First-principles data

Task: estimate the r²SCAN result for Sn4Cu in Ccce (remark: without LO-TO splitting).
Answer: highest Γ-point phonon frequency 150 cm⁻¹

Q: What does MACE-MPA-0+D3(BJ) (machine-learned potential) give for Bi4SSe3Te2 in R3m (remark: without LO-TO splitting)?
A: The highest Γ-point phonon frequency is 230 cm⁻¹.

Q: What does r²SCAN give for kesterite ZnCu2GeTe4 (uniaxial [100] strain of -1%) (remark: without LO-TO splitting)?
A: The highest Γ-point phonon frequency is 215 cm⁻¹.

Q: What does GGA-PBEsol give for GeTe2 in Fdd2 (+3% biaxial strain parallel to (001)) (remark: without LO-TO splitting)?
A: The highest Γ-point phonon frequency is 245 cm⁻¹.